GGA-PBEsol gives NbVO4 (Cmmm) (+2.25% uniaxial strain along [001]) a net magnetic moment μ of 0.31 μ_B/atom.